DFT results

When B₃N₂P in Imm2 (shear strain of +3% between the [001] and [100] directions) is calculated with MACE-MPA-0 (machine-learned potential), the softest optical mode frequency at q = 0 (negative if unstable) is 278.6 cm⁻¹.
When HfSiO₄ in I4₁/amd (shear strain of +3.38% between the [100] and [001] directions) is calculated with DFT (PBE), the softest optical mode frequency at q = 0 (negative if unstable) is 143.7 cm⁻¹.
We ran PET-OMAD-S (machine-learned potential) on HfMoO₄F₂ in Pmmm and found that its softest optical mode frequency at q = 0 (negative if unstable) is -277.8 cm⁻¹.
We ran DFT (PBE) on CdPbS2 in P3m1 (on the lattice of CdHgS2) and found that its softest optical mode frequency at q = 0 (negative if unstable) is -30.81 cm⁻¹.